Simulation summary

* densified amorphous SiO2, one H2O molecule, at one cell's lowest site, centred 1.6 Å from the nearest atom of the undisturbed glass, closest contact H to O 1.64 Å: r2SCAN on r2SCAN+rVV10 geometries (remark: not checked against measurements; the glass is a bond-switching model) solution energy (relative to the free gas, negative if bound) -0.45 eV